[transition-state theory on rev-vdW-DF2//r²SCAN+rVV10] a-SiO₂ with an OH site density of 4.1 sites/nm², tris(methylcyclopentadienyl)yttrium adsorbed, 1.45 nm² surface unit cell (remark: not checked against measurements; one patch of a glass that a learned potential made; the slab has a lower form): Arrhenius activation energy of molecular desorption (250 °C) = 1.13 eV, log10 of the rate constant of molecular desorption in s⁻¹ (150 °C) = 6.0, log10 of the rate constant of molecular desorption in s⁻¹ (250 °C) = 8.6, log10 of the rate constant of molecular desorption in s⁻¹ (350 °C) = 10.3, log10 of the rate constant of molecular desorption in s⁻¹ (450 °C) = 11.5
[transition-state theory on ωB97M-V//r²SCAN+rVV10] amorphous HfO2 with 6.7 OH per nm², tris(cyclopentadienyl)lanthanum adsorbed on a full inhibitor layer of (dimethylamino)trimethylsilane (bound by SiMe3(NMe2) + H* → SiC3H9* + C2H7N; 2.5 per nm²), 1.19 nm² cell (remark: not checked against measurements; one patch of a glass that a learned potential made; with estimated vibrations): Arrhenius activation energy of molecular desorption (250 °C) = 1.19 eV, log10 of the rate constant of molecular desorption in s⁻¹ (150 °C) = 3.4, log10 of the rate constant of molecular desorption in s⁻¹ (250 °C) = 6.1, log10 of the rate constant of molecular desorption in s⁻¹ (350 °C) = 7.9